Simulation summary

r²SCAN+rVV10 predicts that Sc2SnSe4 (Cmcm, No. 63) has a formation enthalpy of -1.51 eV/atom. r²SCAN gives the (221) surface of IrAlSi (Cmce) a γ_surf of 1.86 J/m^2. r²SCAN+U gives BaSrV2O6 (Cmc2_1, No. 36) a volume per atom of 12.7 Å³/atom. r²SCAN gives ScMg9N2 (R3m, No. 160) an electron-phonon resistivity at 300 K of 10.9 μΩ·cm. first-order quasi-harmonic phonons in HSE06 (with r²SCAN's k-mesh correction) gives MgCu6Zn5 (P-3m1, No. 164) a HSE06 share of the thermal expansion from γ > 0 modes offset by γ < 0 modes at 300 K of 0.00 %. r²SCAN predicts that the (01-13) surface of LiTi2CO2 (P-3m1) has a work function φ of 2.90 eV. HSE06 gives Li4ZnGa2 (R-3m, No. 166) a bulk modulus K at the HSE06 level of 41 GPa, a HSE06 shear modulus G of 35 GPa and a HSE06 Young's modulus of 83 GPa. HSE06 gives CaZnPt2O6 (Cmmm, No. 65) a calculated E_g (direct) of 2.11 eV. r²SCAN+rVV10 predicts that Cs3TlSiTe4 (P-43n) has a ρ_calc of 4.74 g cm⁻³, a decomposition energy (negative if stable) of 31 meV per atom and a cohesive energy per atom of 3.00 eV/atom. r²SCAN predicts that the (110) surface of ScRh2In (Fm-3m) has a γ_surf of 1.67 J/m^2. r²SCAN+rVV10 gives the (111) surface of Sc2GeSi (Amm2) a γ_surf of 1.36 J/m^2. r²SCAN+U gives Na2MgMnF6 (R3, No. 146) a wavenumber of the softest optical phonon of 126 1/cm. r²SCAN+rVV10 predicts that Hg2Cd2ZnTe5 (I-4m2, No. 119) has an incompressibility of 45 GPa. r²SCAN+rVV10 gives Ge3SeS5 (P31m, No. 157) a formation enthalpy of -0.26 eV/atom. HSE06 predicts that SiOF6 (Cm, No. 8) has a calculated E_g (direct) of 6.17 eV. Boltzmann equation in r²SCAN+rVV10 gives AuS (P2_1/c, No. 14) (temperature: 300) an average κ_L at 300 K (BTE, r2SCAN) of 11.01 W m-1 K-1, a smallest principal value of the lattice thermal conductivity tensor at 300 K from the Boltzmann transport equation with r²SCAN of 8.83 W m-1 K-1, a max-to-min anisotropy ratio of the phonon thermal conductivity at 300 K from r²SCAN BTE calculations of 1.43, a r2SCAN Boltzmann-equation mean phonon linewidth relative to frequency at 300 K of 0.57 % and a relative coherence contribution to the lattice thermal conductivity at 300 K (BTE, r2SCAN) of 0.46 %. r²SCAN gives Ti7B10N2 (P-6m2) a ρ_calc of 4.72 g cm⁻³, a decomposition energy (negative if stable) of 36 meV per atom, a cohesive energy per atom of 6.73 eV/atom and a DOS(E_F) of 0.18 per eV per atom. r²SCAN+rVV10 predicts that the W2Se3S(01-13) surface (P3m1, No. 156) (remark: may be polar) has a γ_surf of 1.22 J/m^2. a photodiode's simulation (drift-diffusion, with HSE06's gap and carriers and r²SCAN+rVV10's spectrum) predicts that In5As3P2 (R3m, No. 160) (wavelength: 850, thickness: 1500, diameter: 30, bias: 3, gap: HSE06, bands: hse06) has a photodetector bandwidth of 36.61 GHz, a QE at 850 nm of 100 %, an efficiency-bandwidth product of 36.51 GHz and a saturation photocurrent per unit area of 4420.3 A/cm². r²SCANh predicts that PbTi3O7 (P2_1/m, No. 11) has a calculated E_gap of 3.17 eV. r²SCAN predicts that Pd2I3Br (C222_1, No. 20) has an elastic shear modulus of 8 GPa and an E-modulus of 19 GPa. r²SCAN+rVV10 predicts that the TiNb3Te3I5(11-20) surface (R3m, No. 160) has a γ_surf of 0.49 J/m^2. r²SCAN predicts that Tl2HfSi3O9 (P63/m) has a volume per atom of 14.5 Å³/atom. HSE06 gives Gd2MgBe2Si2O10 (P2_1/c, No. 14) a calculated E_g (direct) of 6.74 eV and a calculated E_gap with SO coupling of 6.48 eV. r²SCAN predicts that Li3Pt4Ge (Im-3m) has a formation enthalpy of -0.65 eV/atom. r²SCAN gives the CdSe2(010) surface (Pbca, No. 61) a γ_surf of 0.28 J/m^2. HSE06 gives SrLaAlGeO6 (F-43m, No. 216) a formation enthalpy of -2.87 eV/atom. When WS2 (P63/mmc) is measured, the thermal conductivity is 53 W/(m K) (bilayer). Boltzmann equation in r²SCAN+D4 predicts that 2H-WS2 (P6_3/mmc, No. 194) (temperature: 300) has an average κ_lat (r2SCAN+vdW, 300 K) of 134.9 W m-1 K-1, a smallest principal value of the lattice thermal conductivity tensor at 300 K from the Boltzmann transport equation with r²SCAN of 2.97 W m-1 K-1, a max-to-min anisotropy ratio of the phonon thermal conductivity at 300 K from r²SCAN BTE calculations of 67.52, a r2SCAN Boltzmann-equation mean phonon linewidth relative to frequency at 300 K of 0.14 % and a relative coherence contribution to the lattice thermal conductivity at 300 K (BTE, r2SCAN) of 0.02 %. r²SCAN+rVV10 gives the AgNO3(0001) surface (R3c, No. 161) (remark: may be polar) a γ_surf of 0.50 J/m^2. r²SCAN+U gives MnRh2O4 (P2/m) an elastic shear modulus of 59 GPa and an E-modulus of 157 GPa. r²SCAN predicts that Li5Ti4Nb5SiO25 (P1, No. 1) has a volume per atom of 11.8 Å³/atom. r²SCAN predicts that Fe3Pt2 (I4/mmm, No. 139) has a maximum local moment m_max of 3.32 μ_B, a μ_0M_s of 1.74 T, a spin polarization ratio at the Fermi energy (absolute value) of 54 % and an energy of the lowest non-ferromagnetic order relative to the ferromagnetic state of 43 meV per magnetic atom.